When a 5-atom Zn cluster on the bare, p(2×2)-reconstructed Ge(100) surface with buckled dimers (lowest total energy among the structures sampled, no cluster-surface reaction) is calculated with rev-vdW-DF2 (remark: the same calculation in r2SCAN+rVV10 missed its lab check; may include a change of the surface itself), the energy to detach one atom as an isolated adatom is 0.35 eV.
When a 4-atom cluster of magnesium on an α-cristobalite SiO2(101) slab terminated with 4.9 single silanols nm⁻² (lowest total energy among the structures sampled, no cluster-surface reaction) is calculated with rev-vdW-DF2 (remark: the same calculation in r2SCAN+rVV10 missed its lab check; may include a change of the surface itself), the energy to detach one atom as an isolated adatom is 0.71 eV.
When a cluster of 6 Mg atoms on the bare ZrN(100) surface (lowest total energy among the structures sampled, no cluster-surface reaction) is calculated with RPBE (remark: the same calculation in r2SCAN+rVV10 missed its lab check; a larger cell may hold a lower, longer shape; the program warned about an electronic state), the energy to detach one atom as an isolated adatom is 0.98 eV.
When a cluster of 6 Ru atoms on the bare monoclinic WO3(001) surface (lowest total energy among the structures sampled, no cluster-surface reaction) is calculated with DFT-PBEsol (remark: the same calculation in r2SCAN+rVV10 missed its lab check; an atom lies within the surface), the energy to detach one atom as an isolated adatom is 2.01 eV.
When a 5-atom Mg cluster on the bare, p(2×2)-reconstructed Si(100) surface with buckled dimers (lowest total energy among the structures sampled, no cluster-surface reaction) is calculated with r2SCAN+rVV10 (remark: this method missed its lab check; may include a change of the surface itself; an atom lies within the surface), the energy to detach one atom as an isolated adatom is -0.14 eV.
When a cluster of 6 W atoms on the clean rutile TiO2(110) surface (lowest total energy among the structures sampled, no cluster-surface reaction) is calculated with r2SCAN+rVV10 (remark: this method missed its lab check; rests on an intact structure that is metastable against reacting with the surface; the program warned about an electronic state; depends on the slab's thickness), the energy to detach one atom as an isolated adatom is 2.19 eV.